Relaxed structures from a DFT study of these cases:
- bulk wurtzite Al0.67Sc0.33N; ordered alloy with zigzag chains of the rarer cation, stress-free
- bulk fcc Al; stress-free
- a shorted capacitor of wurtzite Al0.67Sc0.33N (0001) between Al(111) electrodes; 8 cation planes thick, ordered alloy with zigzag chains of the rarer cation, fcc Al strained to fit the film, abrupt single-domain model

They can include metastable forms, forms that only their symmetry keeps from distorting, and reference structures, such as a clean host or a free molecule. Many lattices were held, and may come from another functional. Learned potentials proposed many of the starting structures, and made any amorphous part.

A periodic stack of film and electrode (72 Al, 47 N and 16 Sc atoms), relaxed in r2SCAN+rVV10 with its third lattice vector free:
135
Lattice="5.6364 0 0 0 9.8101 0 -2.6644 2.617 32.2775" pbc="T T T"
Al 2.8 1.7 0.057
Al 5.618 3.228 0.068
Al 5.618 6.607 0.059
Al 2.801 8.133 0.068
N 2.867 1.802 1.925
N 0.049 3.127 1.934
N 0.049 6.711 1.929
N 2.868 8.034 1.935
N 2.628 4.918 2.028
N 5.446 9.823 2.018
Sc 4.701 4.919 2.333
Sc 1.879 9.823 2.334
Al 4.651 1.669 2.471
Al 1.835 3.256 2.471
Al 1.833 6.579 2.475
Al 4.654 8.166 2.474
N 4.579 1.778 4.361
N 1.763 3.142 4.361
N 1.763 6.69 4.367
N 4.582 8.056 4.368
N 4.803 4.919 4.561
N 1.98 9.82 4.561
Sc 2.72 4.914 4.84
Al 2.796 1.688 4.924
Al -0.021 3.234 4.918
Al -0.02 6.6 4.927
Al 2.798 8.145 4.926
Sc -0.095 9.825 4.859
N 2.873 1.785 6.817
N 0.055 3.126 6.808
N 0.061 6.705 6.825
N 2.877 8.042 6.825
N 2.639 4.912 7.034
N -0.169 9.822 7.065
Sc 4.738 4.911 7.272
Sc 1.922 9.82 7.302
Al 4.647 1.701 7.404
Al 1.827 3.226 7.394
Al 1.838 6.597 7.393
Al 4.652 8.138 7.402
N 4.56 1.808 9.284
N 1.745 3.117 9.273
N 1.763 6.699 9.29
N 4.566 8.033 9.297
N 4.816 4.92 9.459
N 2.003 9.801 9.562
Sc 2.724 4.898 9.735
Al -0.02 6.591 9.846
Sc -0.118 9.836 9.75
Al 2.795 1.707 9.886
Al -0.024 3.241 9.872
Al 2.802 8.123 9.853
N 0.044 3.148 11.744
N 0.06 6.74 11.714
N 2.849 1.821 11.758
N 2.628 4.941 11.91
N -0.216 9.851 11.92
Sc -0.91 4.933 12.237
Sc 1.902 9.858 12.2
Al 1.812 6.585 12.336
Al -0.95 8.162 12.349
Al -1.009 1.733 12.372
Al 1.809 3.258 12.375
N -1.07 1.839 14.235
N 1.749 3.162 14.243
N 1.739 6.774 14.183
N -1.1 8.05 14.195
N -0.81 4.951 14.339
N 2.012 9.858 14.285
Sc 2.735 4.962 14.713
Sc -0.083 9.859 14.7
Al -0.039 6.613 14.847
Al 2.772 8.203 14.847
Al 2.788 1.708 14.855
Al -0.034 3.287 14.861
N 2.838 1.8 16.748
N 0.014 3.196 16.741
N 0.029 6.724 16.732
N 2.833 8.106 16.722
N 2.618 4.967 16.771
N -0.193 9.864 16.76
Al -0.987 1.697 17.335
Al 1.827 3.315 17.308
Al 1.832 6.615 17.348
Al -0.993 8.223 17.311
Sc -0.986 4.957 17.404
Sc 1.826 9.854 17.426
Al -1.29 3.407 20.028
Al 1.593 3.428 20.009
Al 2.993 5.904 19.959
Al -1.228 8.334 20.001
Al 1.526 8.309 20.029
Al 0.171 10.813 19.964
Al 0.18 5.859 20.064
Al 2.998 10.768 20.073
Al 0.18 2.599 22.332
Al 1.599 5.056 22.343
Al 2.998 7.505 22.325
Al -1.219 9.959 22.344
Al 2.992 2.608 22.402
Al -1.24 5.069 22.384
Al 0.173 7.513 22.397
Al 1.577 9.974 22.388
Al 0.154 4.241 24.671
Al 2.972 9.144 24.671
Al 2.965 4.247 24.801
Al -1.269 6.686 24.77
Al 1.562 6.683 24.772
Al 0.147 9.15 24.802
Al -1.255 11.587 24.775
Al 1.549 11.59 24.773
Al -1.213 3.406 27.039
Al 1.605 8.311 27.039
Al 1.52 3.462 27.054
Al 0.095 5.813 27.075
Al -1.299 8.365 27.057
Al 2.916 10.717 27.075
Al 2.931 5.854 27.412
Al 0.113 10.759 27.41
Al 2.97 2.604 29.066
Al 0.155 7.51 29.069
Al 1.61 4.759 29.799
Al -1.126 5.291 29.8
Al -1.206 9.664 29.801
Al 1.691 10.194 29.799
Al -0.231 2.653 29.948
Al 2.59 7.559 29.951
N 1.872 4.486 31.692
N -0.956 5.682 31.688
N -0.946 9.391 31.695
N 1.862 10.586 31.686
N -0.586 2.624 31.936
N 2.232 7.53 31.941
Sc 2.882 2.628 31.986
Sc 0.063 7.534 31.988
